First-principles data

formula & method & remark & thermochemical threshold energy at 0 K [eV] \\
\hline
gas-phase ion-pair formation e⁻ + ZrCl3(OtBu) → ZrCl2(OtBu)⁺ + Cl⁻ + e⁻ & PBE0-D3(BJ)//ωB97X-D3(BJ) & not checked against measurements & 8.36 \\
gas-phase electron-impact dissociative ionization ReO₂Br + e⁻ → O⁺ + ReOBr + 2e⁻ & CCSD(T)//ωB97X-D3(BJ) & not checked against measurements; a large triples correction & 20.37 \\